Relaxed structures from a DFT study of CH2CCHC adsorbed on Ir(100)

They can include metastable forms and reference structures, such as a clean host or a free molecule. Learned potentials proposed many of the starting structures, and made any amorphous part.

A slab (C4H3Ir80), relaxed in rev-vdW-DF2 with the first 48 atoms held:
87
Lattice="10.9144 0 0 0 10.9144 0 0 0 25" pbc="T T F"
Ir 0 0 6
Ir 2.729 0 6
Ir 5.457 0 6
Ir 8.186 0 6
Ir 0 2.729 6
Ir 2.729 2.729 6
Ir 5.457 2.729 6
Ir 8.186 2.729 6
Ir 0 5.457 6
Ir 2.729 5.457 6
Ir 5.457 5.457 6
Ir 8.186 5.457 6
Ir 0 8.186 6
Ir 2.729 8.186 6
Ir 5.457 8.186 6
Ir 8.186 8.186 6
Ir 1.364 1.364 7.929
Ir 4.093 1.364 7.929
Ir 6.822 1.364 7.929
Ir 9.55 1.364 7.929
Ir 1.364 4.093 7.929
Ir 4.093 4.093 7.929
Ir 6.822 4.093 7.929
Ir 9.55 4.093 7.929
Ir 1.364 6.822 7.929
Ir 4.093 6.822 7.929
Ir 6.822 6.822 7.929
Ir 9.55 6.822 7.929
Ir 1.364 9.55 7.929
Ir 4.093 9.55 7.929
Ir 6.822 9.55 7.929
Ir 9.55 9.55 7.929
Ir 0 0 9.859
Ir 2.729 0 9.859
Ir 5.457 0 9.859
Ir 8.186 0 9.859
Ir 0 2.729 9.859
Ir 2.729 2.729 9.859
Ir 5.457 2.729 9.859
Ir 8.186 2.729 9.859
Ir 0 5.457 9.859
Ir 2.729 5.457 9.859
Ir 5.457 5.457 9.859
Ir 8.186 5.457 9.859
Ir 0 8.186 9.859
Ir 2.729 8.186 9.859
Ir 5.457 8.186 9.859
Ir 8.186 8.186 9.859
Ir 1.355 1.369 11.816
Ir 4.075 1.355 11.793
Ir 6.817 1.365 11.819
Ir 9.542 1.363 11.823
Ir 1.365 4.089 11.826
Ir 4.092 4.08 11.819
Ir 6.819 4.103 11.803
Ir 9.556 4.068 11.82
Ir 1.377 6.817 11.817
Ir 4.107 6.799 11.829
Ir 6.822 6.844 11.812
Ir 9.569 6.848 11.798
Ir 4.09 9.547 11.804
Ir 1.356 9.551 11.813
Ir 6.83 9.559 11.83
Ir 9.544 9.559 11.835
Ir 5.438 0.004 13.628
Ir 10.91 0.005 13.64
Ir 2.724 2.715 13.641
Ir 10.901 2.725 13.647
Ir 0.016 5.466 13.626
Ir 2.739 5.454 13.645
Ir 8.282 5.515 13.622
Ir 0.007 8.19 13.643
Ir 2.72 8.188 13.634
Ir 5.416 8.222 13.623
Ir 2.721 10.911 13.634
Ir 8.184 0.018 13.658
Ir 5.414 2.689 13.732
Ir 8.154 8.19 13.726
Ir 8.141 2.806 13.774
Ir 5.463 5.506 13.802
C 6.684 3.596 14.902
C 7.141 5.954 15.207
C 7.422 7.344 15.618
C 6.424 4.808 15.677
H 6.578 7.904 16.058
H 8.298 7.409 16.285
H 5.795 4.782 16.575

A slab (C4H3Ir80), relaxed in rev-vdW-DF2 with the first 48 atoms held:
87
Lattice="10.9144 0 0 0 10.9144 0 0 0 25" pbc="T T F"
Ir 0 0 6
Ir 2.729 0 6
Ir 5.457 0 6
Ir 8.186 0 6
Ir 0 2.729 6
Ir 2.729 2.729 6
Ir 5.457 2.729 6
Ir 8.186 2.729 6
Ir 0 5.457 6
Ir 2.729 5.457 6
Ir 5.457 5.457 6
Ir 8.186 5.457 6
Ir 0 8.186 6
Ir 2.729 8.186 6
Ir 5.457 8.186 6
Ir 8.186 8.186 6
Ir 1.364 1.364 7.929
Ir 4.093 1.364 7.929
Ir 6.822 1.364 7.929
Ir 9.55 1.364 7.929
Ir 1.364 4.093 7.929
Ir 4.093 4.093 7.929
Ir 6.822 4.093 7.929
Ir 9.55 4.093 7.929
Ir 1.364 6.822 7.929
Ir 4.093 6.822 7.929
Ir 6.822 6.822 7.929
Ir 9.55 6.822 7.929
Ir 1.364 9.55 7.929
Ir 4.093 9.55 7.929
Ir 6.822 9.55 7.929
Ir 9.55 9.55 7.929
Ir 0 0 9.859
Ir 2.729 0 9.859
Ir 5.457 0 9.859
Ir 8.186 0 9.859
Ir 0 2.729 9.859
Ir 2.729 2.729 9.859
Ir 5.457 2.729 9.859
Ir 8.186 2.729 9.859
Ir 0 5.457 9.859
Ir 2.729 5.457 9.859
Ir 5.457 5.457 9.859
Ir 8.186 5.457 9.859
Ir 0 8.186 9.859
Ir 2.729 8.186 9.859
Ir 5.457 8.186 9.859
Ir 8.186 8.186 9.859
Ir 1.347 1.349 11.794
Ir 4.077 1.358 11.807
Ir 6.812 1.381 11.833
Ir 9.538 1.37 11.828
Ir 1.366 4.09 11.814
Ir 4.101 4.095 11.799
Ir 6.84 4.102 11.811
Ir 9.56 4.083 11.828
Ir 1.376 6.816 11.819
Ir 4.081 6.82 11.828
Ir 6.837 6.839 11.794
Ir 9.557 6.813 11.819
Ir 1.369 9.543 11.815
Ir 4.088 9.545 11.823
Ir 6.821 9.565 11.814
Ir 9.551 9.557 11.811
Ir 8.184 0.006 13.643
Ir 10.911 2.718 13.64
Ir 0.04 5.463 13.642
Ir 0.009 8.186 13.636
Ir 2.728 8.172 13.646
Ir 5.47 8.194 13.629
Ir 8.196 8.213 13.632
Ir 2.712 10.909 13.638
Ir 5.449 10.904 13.635
Ir 10.912 10.911 13.637
Ir 2.669 2.695 13.723
Ir 5.436 2.669 13.734
Ir 8.167 2.749 13.72
Ir 5.551 5.548 13.676
Ir 8.265 5.527 13.674
Ir 2.825 5.415 13.783
C 3.617 3.959 14.897
C 6.026 4.224 15.134
C 7.454 3.962 15.404
C 4.832 3.591 15.629
H 8.036 4.949 15.579
H 7.72 3.365 16.294
H 4.783 2.92 16.494

A slab (C4H3Ir80), relaxed in rev-vdW-DF2 with the first 48 atoms held:
87
Lattice="10.9144 0 0 0 10.9144 0 0 0 25" pbc="T T F"
Ir 0 0 6
Ir 2.729 0 6
Ir 5.457 0 6
Ir 8.186 0 6
Ir 0 2.729 6
Ir 2.729 2.729 6
Ir 5.457 2.729 6
Ir 8.186 2.729 6
Ir 0 5.457 6
Ir 2.729 5.457 6
Ir 5.457 5.457 6
Ir 8.186 5.457 6
Ir 0 8.186 6
Ir 2.729 8.186 6
Ir 5.457 8.186 6
Ir 8.186 8.186 6
Ir 1.364 1.364 7.929
Ir 4.093 1.364 7.929
Ir 6.822 1.364 7.929
Ir 9.55 1.364 7.929
Ir 1.364 4.093 7.929
Ir 4.093 4.093 7.929
Ir 6.822 4.093 7.929
Ir 9.55 4.093 7.929
Ir 1.364 6.822 7.929
Ir 4.093 6.822 7.929
Ir 6.822 6.822 7.929
Ir 9.55 6.822 7.929
Ir 1.364 9.55 7.929
Ir 4.093 9.55 7.929
Ir 6.822 9.55 7.929
Ir 9.55 9.55 7.929
Ir 0 0 9.859
Ir 2.729 0 9.859
Ir 5.457 0 9.859
Ir 8.186 0 9.859
Ir 0 2.729 9.859
Ir 2.729 2.729 9.859
Ir 5.457 2.729 9.859
Ir 8.186 2.729 9.859
Ir 0 5.457 9.859
Ir 2.729 5.457 9.859
Ir 5.457 5.457 9.859
Ir 8.186 5.457 9.859
Ir 0 8.186 9.859
Ir 2.729 8.186 9.859
Ir 5.457 8.186 9.859
Ir 8.186 8.186 9.859
Ir 1.382 1.391 11.838
Ir 4.101 1.363 11.829
Ir 6.837 1.358 11.789
Ir 9.564 1.37 11.814
Ir 1.357 4.099 11.817
Ir 4.087 4.094 11.849
Ir 6.8 4.087 11.847
Ir 9.539 4.098 11.819
Ir 1.36 6.823 11.806
Ir 4.09 6.821 11.828
Ir 6.812 6.804 11.816
Ir 9.545 6.821 11.81
Ir 6.832 9.548 11.797
Ir 1.359 9.56 11.798
Ir 4.095 9.551 11.806
Ir 9.555 9.555 11.807
Ir 8.195 2.717 13.635
Ir 10.899 2.738 13.642
Ir 8.192 5.466 13.642
Ir 10.9 5.468 13.635
Ir 2.717 8.212 13.626
Ir 5.467 8.21 13.618
Ir 8.189 8.192 13.629
Ir 10.911 8.195 13.63
Ir 0.003 10.912 13.635
Ir 2.729 10.886 13.635
Ir 5.474 10.886 13.623
Ir 8.193 10.908 13.63
Ir 2.645 5.526 13.728
Ir 2.645 2.711 13.789
Ir 5.574 2.676 13.755
Ir 5.513 5.488 13.791
C 4.197 2.856 15.031
C 3.858 5.227 15.277
C 3.441 3.859 15.655
C 4.925 5.966 15.852
H 4.827 7.052 15.957
H 2.813 3.713 16.538
H 5.546 5.482 16.615

A slab (C4H3Ir80), relaxed in rev-vdW-DF2 with the first 48 atoms held:
87
Lattice="10.9144 0 0 0 10.9144 0 0 0 25" pbc="T T F"
Ir 0 0 6
Ir 2.729 0 6
Ir 5.457 0 6
Ir 8.186 0 6
Ir 0 2.729 6
Ir 2.729 2.729 6
Ir 5.457 2.729 6
Ir 8.186 2.729 6
Ir 0 5.457 6
Ir 2.729 5.457 6
Ir 5.457 5.457 6
Ir 8.186 5.457 6
Ir 0 8.186 6
Ir 2.729 8.186 6
Ir 5.457 8.186 6
Ir 8.186 8.186 6
Ir 1.364 1.364 7.929
Ir 4.093 1.364 7.929
Ir 6.822 1.364 7.929
Ir 9.55 1.364 7.929
Ir 1.364 4.093 7.929
Ir 4.093 4.093 7.929
Ir 6.822 4.093 7.929
Ir 9.55 4.093 7.929
Ir 1.364 6.822 7.929
Ir 4.093 6.822 7.929
Ir 6.822 6.822 7.929
Ir 9.55 6.822 7.929
Ir 1.364 9.55 7.929
Ir 4.093 9.55 7.929
Ir 6.822 9.55 7.929
Ir 9.55 9.55 7.929
Ir 0 0 9.859
Ir 2.729 0 9.859
Ir 5.457 0 9.859
Ir 8.186 0 9.859
Ir 0 2.729 9.859
Ir 2.729 2.729 9.859
Ir 5.457 2.729 9.859
Ir 8.186 2.729 9.859
Ir 0 5.457 9.859
Ir 2.729 5.457 9.859
Ir 5.457 5.457 9.859
Ir 8.186 5.457 9.859
Ir 0 8.186 9.859
Ir 2.729 8.186 9.859
Ir 5.457 8.186 9.859
Ir 8.186 8.186 9.859
Ir 1.347 1.356 11.838
Ir 4.078 1.363 11.815
Ir 6.803 1.376 11.792
Ir 9.54 1.382 11.817
Ir 1.356 4.077 11.834
Ir 4.081 4.095 11.811
Ir 6.817 4.111 11.801
Ir 9.559 4.101 11.825
Ir 1.381 6.8 11.793
Ir 4.101 6.827 11.816
Ir 6.828 6.84 11.82
Ir 9.553 6.82 11.813
Ir 1.373 9.531 11.807
Ir 4.102 9.547 11.825
Ir 6.831 9.548 11.838
Ir 9.549 9.559 11.803
Ir 5.453 0.016 13.634
Ir 2.726 2.726 13.647
Ir 5.434 2.741 13.629
Ir 8.119 2.801 13.619
Ir 0.007 5.45 13.642
Ir 2.731 5.454 13.637
Ir 5.458 5.465 13.634
Ir 8.177 5.486 13.637
Ir 2.735 8.169 13.638
Ir 5.471 8.187 13.647
Ir 2.74 10.906 13.635
Ir 8.109 0.118 13.709
Ir 10.871 2.706 13.729
Ir 0.034 8.122 13.717
Ir 0.061 10.891 13.727
Ir 8.222 8.278 13.786
C 9.674 9.042 14.899
C 9.463 0.552 15.176
C 9.873 1.928 15.546
C 10.072 10.242 15.628
H 9.027 2.58 15.852
H 10.656 1.985 16.322
H 10.758 10.17 16.48

A slab (C4H3Ir80), relaxed in rev-vdW-DF2 with the first 48 atoms held:
87
Lattice="10.9144 0 0 0 10.9144 0 0 0 25" pbc="T T F"
Ir 0 0 6
Ir 2.729 0 6
Ir 5.457 0 6
Ir 8.186 0 6
Ir 0 2.729 6
Ir 2.729 2.729 6
Ir 5.457 2.729 6
Ir 8.186 2.729 6
Ir 0 5.457 6
Ir 2.729 5.457 6
Ir 5.457 5.457 6
Ir 8.186 5.457 6
Ir 0 8.186 6
Ir 2.729 8.186 6
Ir 5.457 8.186 6
Ir 8.186 8.186 6
Ir 1.364 1.364 7.929
Ir 4.093 1.364 7.929
Ir 6.822 1.364 7.929
Ir 9.55 1.364 7.929
Ir 1.364 4.093 7.929
Ir 4.093 4.093 7.929
Ir 6.822 4.093 7.929
Ir 9.55 4.093 7.929
Ir 1.364 6.822 7.929
Ir 4.093 6.822 7.929
Ir 6.822 6.822 7.929
Ir 9.55 6.822 7.929
Ir 1.364 9.55 7.929
Ir 4.093 9.55 7.929
Ir 6.822 9.55 7.929
Ir 9.55 9.55 7.929
Ir 0 0 9.859
Ir 2.729 0 9.859
Ir 5.457 0 9.859
Ir 8.186 0 9.859
Ir 0 2.729 9.859
Ir 2.729 2.729 9.859
Ir 5.457 2.729 9.859
Ir 8.186 2.729 9.859
Ir 0 5.457 9.859
Ir 2.729 5.457 9.859
Ir 5.457 5.457 9.859
Ir 8.186 5.457 9.859
Ir 0 8.186 9.859
Ir 2.729 8.186 9.859
Ir 5.457 8.186 9.859
Ir 8.186 8.186 9.859
Ir 1.363 1.369 11.814
Ir 4.085 1.364 11.805
Ir 6.825 1.359 11.815
Ir 9.555 1.37 11.8
Ir 1.354 4.09 11.818
Ir 4.1 4.097 11.848
Ir 6.823 4.103 11.839
Ir 9.529 4.089 11.84
Ir 1.36 6.819 11.804
Ir 4.094 6.806 11.822
Ir 6.824 6.83 11.835
Ir 9.554 6.82 11.795
Ir 4.098 9.534 11.817
Ir 1.371 9.553 11.806
Ir 6.826 9.555 11.807
Ir 9.56 9.56 11.792
Ir 2.712 2.719 13.642
Ir 10.908 2.722 13.637
Ir 2.679 5.459 13.638
Ir 10.906 5.468 13.635
Ir 0.006 8.193 13.626
Ir 2.709 8.19 13.635
Ir 8.235 8.22 13.611
Ir 0.001 10.911 13.63
Ir 2.725 10.911 13.634
Ir 5.453 10.904 13.63
Ir 8.199 10.903 13.63
Ir 5.401 2.681 13.737
Ir 8.257 5.531 13.74
Ir 5.442 8.24 13.67
Ir 8.242 2.723 13.775
Ir 5.32 5.5 13.781
C 6.832 3.13 14.995
C 6.856 5.562 15.241
C 6.022 6.712 15.567
H 6.546 7.693 15.579
C 6.327 4.285 15.664
H 5.262 6.618 16.35
H 5.63 4.198 16.505
